DFT results

## bare W(110) facet, reaction BH3 → BH2* + H* (dissociative adsorption), 1.13 nm² cell
r²SCAN+rVV10 results
TS bond length of the B–H bond that is cleaved: 1.69 angstrom
ν$_{i}$(TS), lower bound: 518 cm-1